Calculated properties

C7H6N6O6 (P-1) was studied in r2SCAN+rVV10, where its hole effective mass along a direction 16° from [111] equals 5.5 m0, its hole effective mass along a direction 7° from [10−1] equals 24 m0 and its effective hole mass along a direction 10 degrees from the crystallographic b axis equals 49 m0. Within DFT (r2SCAN), ScAgCa2Se4 (P2/m) is found to have a b-axis hole mass m_h,b of 0.31 m0, a [101] hole mass of 0.74 m0 and a [10−1] hole mass of 2.5 m0. Sn2GaNaF8 (P-1) was studied in DFT (r2SCAN), where its hole effective mass at 10 degrees from the crystallographic c direction equals 0.64 m0, its m_h* (13° from b*) equals 1.9 m0 and its hole effective mass at 12° from the normal to the bc plane equals 20 m0. BiLaCl6 (C2/m) was studied in r2SCAN+rVV10, where its hole effective mass along a direction 2° from [10−1] equals 0.73 m0, its hole effective mass along a direction 2° from [101] equals 0.98 m0 and its b-axis hole mass m_h,b equals 4.6 m0. Within DFT (r2SCAN), PtFePbO6 (P-3) is found to have a m_h (∥ ab) of 4.3 m0 and a hole effective mass along the c axis of 9.4 m0. sodium dithiophosphate (Na3PO2S2) (Pbca) was studied in DFT (r2SCAN), where its hole effective mass along the c axis equals 6.6 m0, its hole effective mass along the a axis equals 9.3 m0 and its b-axis hole mass m_h,b equals 29 m0. Sr2LaIrO6 (C2/m) was studied in DFT (r2SCAN), where its b-axis hole mass m_h,b equals 1.6 m0, its hole effective mass at 3 degrees from the crystallographic c direction equals 2.8 m0 and its hole effective mass at 3° from the normal to the bc plane equals 34 m0. Within r2SCAN+rVV10, Al2BiSe4 (P4/nnc) is found to have a m_h (∥ ab) of 2.7 m0 and a hole effective mass along the c axis of 1.6 m0. Co2NiRb2S4 (Fmmm) was studied in DFT (r2SCAN), where its hole effective mass along the a axis equals 5.9 m0 and its b-axis hole mass m_h,b equals 25 m0. Ba3GeO (Imma) was studied in r2SCAN+rVV10, where its hole effective mass along the c axis equals 0.13 m0, its hole effective mass along the a axis equals 0.41 m0 and its b-axis hole mass m_h,b equals 0.87 m0. Within r2SCAN+rVV10, K2PbSnBr6 (R3) is found to have a m_h (∥ ab) of 0.38 m0 and a hole effective mass along the c axis of 0.44 m0. Within DFT (r2SCAN), CmSeCl (Pnma) is found to have a hole effective mass along the c axis of 0.47 m0, a b-axis hole mass m_h,b of 2.2 m0 and a hole effective mass along the a axis of 3.2 m0. CdNiS2O8 (P-3m1) was studied in r2SCAN+U, where its m_h (∥ ab) equals 2.6 m0 and its hole effective mass along the c axis equals 3.4 m0. anti-K2NiF4-type Ba4As2O was studied in r2SCAN+rVV10, where its m_h (∥ ab) equals 0.32 m0 and its hole effective mass along the c axis equals 2.0 m0. SnZnLi2Se4 (Pc) was studied in DFT (r2SCAN), where its b-axis hole mass m_h,b equals 0.62 m0, its valence-band hole effective mass at an angle of 15° to the reciprocal axis c* equals 1.8 m0 and its hole effective mass at 15° from the a axis equals 1.8 m0. nickel oxalate (NiC2O4) (P21/c) was studied in r2SCAN+U, where its hole effective mass at 2° from the a axis equals 3.2 m0, its valence-band hole effective mass at an angle of 2° to the reciprocal axis c* equals 8.7 m0 and its b-axis hole mass m_h,b equals 9.0 m0. Within r2SCAN+rVV10, C20H22Br2N2O2 (P-1) is found to have a hole effective mass along a direction 13° from [111] of 6.0 m0, a hole effective mass along a direction 16° from [1−10] of 12 m0 and a hole effective mass along a direction 11° from [11−1] of 20 m0. InLa5Te8 (I-4) was studied in r2SCAN+rVV10, where its m_h (∥ ab) equals 0.56 m0 and its hole effective mass along the c axis equals 2.2 m0. PuNpY2O8 (Pmmm) was studied in DFT (r2SCAN), where its hole effective mass along the c axis equals 0.49 m0, its hole effective mass along the a axis equals 2.1 m0 and its b-axis hole mass m_h,b equals 49 m0. Within DFT (r2SCAN), InBS2 (R-3m) is found to have a m_h (∥ ab) of 0.81 m0 and a hole effective mass along the c axis of 4.7 m0. Hf2ON2 (P1) was studied in DFT (r2SCAN), where its hole effective mass along a direction 5° from [110] equals 0.96 m0, its hole effective mass along a direction 22° from [011] equals 2.3 m0 and its hole effective mass along a direction 19° from [1−11] equals 6.7 m0. Within r2SCAN+rVV10, Ag2CeBaBr8 (P-1) is found to have a hole effective mass along a direction 15° from [111] of 1.8 m0, a hole effective mass along a direction 15° from [01−1] of 2.7 m0 and a hole effective mass at 15° from the a axis of 12 m0. Within r2SCAN+rVV10, Eu2SBr2 (R-3m) is found to have a m_h (∥ ab) of 4.9 m0. C14H16O2 (P-1) was studied in r2SCAN+rVV10, where its hole effective mass at 7° from the a axis equals 3.7 m0 and its m_h* (19° from b*) equals 21 m0.